First-principles data

- Cr₃AgN [P4̄m2]: PET-OMat-S (machine-learned potential) (remark: doubtful) energy of formation -0.01 eV per atom
- TiMo2NbO8 [Immm]: r2SCAN (remark: doubtful: it includes the strain energy of another functional's geometry) energy of formation -2.57 eV per atom